r²SCAN predicts that K₃WN₃ [Cmcm] has a V/N of 19.9 A^3/atom.
r2SCAN+U predicts that Tl₂CoVCl₆ [Fm3̄m] has a crystal density of 5.02 g cm⁻³ and an energy above the lowest-energy combination of other phases of 36 meV atom⁻¹.
r2SCAN+rVV10 gives RbPbCl₃ (rubidium lead trichloride) [R3c] a valence-band-edge weight projected onto lead s orbitals of 28 %.
r2SCAN+U gives GaAl2CrO6 [Cm] a heat of formation of -2.82 eV/atom.